* Ga9La3Mg2 [No. 12], neutral La_Ga center (12-fold site), 28-atom cell, from the pure elements: PBEsol defect formation energy 1.20 eV
* Zn2Sn3MgO6 [No. 25], neutral Sn_i center, 24-atom cell, from the pure elements: r2SCAN+D3(BJ) defect formation energy 3.13 eV
* TiSnS2Se2 [P3m1], neutral S vacancy (site 3 of 4), 48-atom cell, from the pure elements: HSE06+D3(BJ) (remark: doubtful: it includes the strain energy of another functional's geometry) defect formation energy 3.01 eV
* ZnRh3La2Ge4 [No. 115], neutral Zn_Rh center (4-fold site), 30-atom cell, from the pure elements: r2SCAN+D3(BJ)-ATM (remark: doubtful: it includes the strain energy of another functional's geometry) defect formation energy 0.27 eV
* AlTiN2 [No. 122], neutral v_Al center, 32-atom cell, from the pure elements: r2SCAN defect formation energy 1.72 eV
* AgAu6V [No. 123], neutral Va_Au center (next to 4 Ag and 8 Au), 32-atom cell, from the pure elements: MACE-MPA-0 (machine-learned potential) defect formation energy 0.64 eV
* AlZr4Ge7 [No. 5], neutral Al_Ge center (site 2 of 5), 48-atom cell, from the pure elements: r2SCAN defect formation energy -0.08 eV
* Ti5Te8 [No. 12], neutral C_i center, 26-atom cell, Te-rich: HSE06 (remark: doubtful: it includes the strain energy of another functional's geometry) defect formation energy 1.61 eV
* ZnZr4O2 [No. 11], neutral v_Zn center, 28-atom cell, from the pure elements: r2SCAN+D3(BJ)-ATM defect formation energy 1.52 eV
* Mg3Cd2ZnS6 [P3m1], neutral Zn vacancy, 48-atom cell, from the pure elements: GAM (remark: doubtful: it includes the strain energy of another functional's geometry) defect formation energy 4.19 eV
* Bi2Sn4Cu5Au [No. 156], neutral v_Sn center (site 2 of 4), 36-atom cell, from the pure elements: PBEsol defect formation energy 1.40 eV
* SnNi14Mn [No. 123], neutral v_Ni center (site 5 of 5), 32-atom cell, from the pure elements: PBEsol defect formation energy 1.49 eV
* FeCo4Ga3 [R-3m], neutral Co vacancy (14-fold site), 32-atom cell, from the pure elements: r2SCAN (remark: doubtful) defect formation energy 0.49 eV
* Ir3Sc5 [No. 193], neutral O_i center, 32-atom cell, Ir-rich: TM (remark: doubtful: it includes the strain energy of another functional's geometry) defect formation energy -5.77 eV
* Pb3SeTe2 [No. 2], neutral v_Pb center (next to 3 Se and 3 Te), 24-atom cell, from the pure elements: r2SCAN defect formation energy 2.29 eV
* Zr2Cu2Ga3 [P21/m], neutral Ga vacancy (3-fold site), 28-atom cell, from the pure elements: optB88-vdW (remark: doubtful: it includes the strain energy of another functional's geometry) defect formation energy 1.59 eV
* In3Ga5As8 [P1], neutral As vacancy (site 7 of 8), 32-atom cell, from the pure elements: PET-OMat-S (machine-learned potential) defect formation energy 2.80 eV
* ZrBaGeO5 [No. 15], neutral v_Ba center, 32-atom cell, from the pure elements: HSE06 (remark: doubtful: it includes the strain energy of another functional's geometry) defect formation energy 10.05 eV
* Mg2SeI2, neutral v_Se center in a sheet, 35-atom cell, from the pure elements: PBEsol defect formation energy 4.07 eV
* AlGaAu2Ba [No. 119], neutral H_i center, 25-atom cell, from the pure elements: r2SCAN defect formation energy -0.21 eV
* Ru3WGe4 [No. 146], neutral v_W center, 32-atom cell, from the pure elements: MACE-MPA-0 (machine-learned potential) defect formation energy 0.25 eV
* SnWS4 [No. 164], neutral v_Sn center, 48-atom cell, from the pure elements: r2SCAN+rVV10 defect formation energy 3.67 eV
* AlAg7Au3 [No. 143], neutral v_Ag center (next to 9 Ag and 3 Au), 33-atom cell, from the pure elements: r2SCAN defect formation energy 0.62 eV
* Ru7Mo3W3 [No. 160], neutral v_Ru center (next to 3 Mo, 5 Ru and 4 W), 52-atom cell, from the pure elements: HSE06 (remark: doubtful: it includes the strain energy of another functional's geometry) defect formation energy 0.86 eV